Simulation summary

DFT (r2SCAN) gives a (1 1 0)-oriented surface of TaOs (space group Pm-3m) a work function Φ of 4.49 eV.

DFT (r2SCAN) gives a (2 0 1)-oriented surface of TbCoGe (space group Pnma) a work function Φ of 3.70 eV.